Calculated properties

| crystal | space group | functional | calculated Eg − STH level depth [eV] |
|---|---|---|---|
| RbSnBr3 (rubidium tin tribromide) | Pnma, orthorhombic | derived from HSE06, and from the study of self-trapping (r2SCAN+rVV10, with the carrier's self-interaction removed) | 1.42 |
| NbRb3Se4 | Pnma, orthorhombic | derived from HSE06, and from the study of self-trapping (r2SCAN+rVV10, with the carrier's self-interaction removed) | 2.47 |
| cubic pyrochlore calcium pyrotantalate | - | derived from HSE06, and from the study of self-trapping (r2SCAN+rVV10, with the carrier's self-interaction removed) | 2.47 |
| BKN2Na2 | I4/mmm, tetragonal | derived from HSE06, and from the study of self-trapping (r2SCAN, with the carrier's self-interaction removed) | 1.73 |
| NbOBr3 | P-421m | derived from HSE06, and from the study of self-trapping (r2SCAN+rVV10, with the carrier's self-interaction removed) | 1.45 |
| Br6Na3Tl | P21/c, monoclinic | derived from HSE06, and from the study of self-trapping (r2SCAN+rVV10, with the carrier's self-interaction removed) | 0.78 |